SiHI3 adsorbed on Si-terminated HfSi(210) (axes b < c < a) by rev-vdW-DF2 (remark: an adsorbate has partly split; some starts fell apart, so it may be short-lived) => d_min(I–Hf), adsorbate I to surface Hf 2.95 Å, shortest Si(adsorbate)–Si(surface) bond length 2.42 Å, longest I–Si bond in the adsorbed species 2.96 Å, d(Si–H) in the adsorbate 1.50 Å